r²SCAN+rVV10 predicts that the (321) surface of Ta3Sb (Pm-3n) has a surface energy of 2.45 J/m2.
r2SCAN meta-GGA predicts that a (11-20)-oriented surface of LaPd3Pt2 (P6/mmm) has a surface energy of 1.55 J/m2.
r2SCAN meta-GGA predicts that a (0 0 1)-oriented surface of Pb3ZnNb2O9 (Cm) (remark: may be polar) has a surface energy of 0.86 J/m2.
r2SCAN meta-GGA gives a (1 0 3)-oriented surface of AgCuHgSiSe4 (I-4) a surface energy of 0.34 J/m2.